{"formula": "the aqueous cleavage of the Si-N bond of SiF2-NH in the ring SiF2NH(SiH2NH)2 (a cluster model of silicon nitride) by OH⁻", "case": "3 further explicit waters, etchant at 1 mol/L, associative path", "xc": "ωB97M-V/SMD//B3LYP-D4", "remark": "this method missed its lab check", "electronic energy of the reactant complex relative to the separated reactants [kJ/mol]": -43.6, "electronic energy of the first transition state relative to the separated reactants (Si-O forms) [kJ/mol]": -16.4, "electronic energy of the first intermediate relative to the separated reactants (adduct) [kJ/mol]": -118.1, "electronic energy of the second transition state relative to the separated reactants (H transfer) [kJ/mol]": -60.5, "electronic energy of the second intermediate relative to the separated reactants (adduct) [kJ/mol]": -74.5, "electronic energy of the third transition state relative to the separated reactants (Si-N breaks and H transfer) [kJ/mol]": -66.9}
{"formula": "Cu(111) (clean)", "case": "band of the skeletal bend at CH bonded to two C (mixed with the bend of CH bonded to two C and Cu; C-C stretch of CH bonded to two C; the 2nd highest in wavenumber of 5 such; one mode per cell) at the reacting site after the step aniline → NHPh* + H* (aniline dissociates at a bond to H), simulation cell of 0.9 nm²", "xc": "rev-vdW-DF2", "remark": "such values missed their lab check in r2SCAN+rVV10; the product may have lower forms", "harmonic wavenumber [cm-1]": 808}
{"formula": "amorphous Al2O3 with OH (rearranged, 3.6 HCl adsorbed per nm²)", "case": "removal of one surface atom as H2O(g), cell area 1.11 nm²", "xc": "r²SCAN+rVV10", "remark": "not checked against measurements; a rebuilt layer, which a real surface needn't reach; an upper bound; one patch of a glass that a learned potential made", "removal energy (at the easiest site found, with any ligands taken from the surface) [eV]": 1.25}
{"formula": "H–La pair (neutral atoms, isolated)", "case": "lowest-lying state found, rV(r)/(Z_1Z_2) in atomic units", "xc": "scalar-relativistic r²SCAN", "remark": "not checked against measurements; r2SCAN's free La atom has a configuration that isn't the lowest in CCSD(T)", "screening function (1 Å apart)": 0.0157, "screening function (1.1 Å apart)": 0.0104, "screening function (1.2 Å apart)": 0.00633, "screening function (1.3 Å apart)": 0.00322, "screening function (1.4 Å apart)": 0.000618, "screening function (1.5 Å apart)": -0.00148}
{"formula": "SrTiO3 perovskite with 1 Mg on Ti sites and 1 oxygen vacancy per 4 f.u.", "case": "lowest-energy ordering sampled, stress-free Pm structure, pseudocubic axes labeled so that a ≤ b ≤ c", "xc": "DFT-PBEsol", "remark": "the same calculation in r2SCAN+rVV10 missed its lab check; the cell is polar, so this may be a frozen ferroelectric's response; omits the quantum motion that keeps real SrTiO3 non-polar", "soft-mode frequency along a [cm-1]": 117, "soft-mode frequency along b [cm-1]": 37, "soft-mode frequency along c [cm-1]": 37, "soft-mode share of the ionic permittivity along a": 0.11, "soft-mode share of the ionic permittivity along b": 0.52, "soft-mode share of the ionic permittivity along c": 0.70}
{"formula": "the gas-phase dissociation MoCl3(NEtMe) → MoCl3 + NEtMe", "xc": "PBE0-D3(BJ)//ωB97X-D3(BJ)", "remark": "not checked against measurements", "bond dissociation energy at 0 K [eV]": 2.84}
{"formula": "In(CH3)3 adsorbate on the bare Ru(0001) surface", "case": "coverage 0.99 per nm², reacted: split into InCH3 (on Ru) and 2 × CH3 (on Ru), 2 In-C bonds opened", "xc": "rev-vdW-DF2", "remark": "the same calculation in r2SCAN+rVV10 missed its lab check", "reactive adsorption energy from the gas (negative if exothermic) [eV]": -3.86}
{"formula": "single-layer MoS2 stacked on polar single-layer CuInP2S6", "case": "2×2-on-1×1 interface, polar layer strained to the common lattice, with both its dipole and its Cu side facing away from MoS2", "xc": "HSE06 on r²SCAN+rVV10 geometries", "remark": "not checked against measurements", "valence band offset (MoS2's edge minus the polar layer's) [eV]": 0.808, "valence band edge of MoS2 relative to the vacuum below the polar layer [eV]": -5.851, "conduction band offset (MoS2's edge minus the polar layer's) [eV]": 0.608, "conduction band edge of MoS2 relative to the vacuum below the polar layer [eV]": -3.696}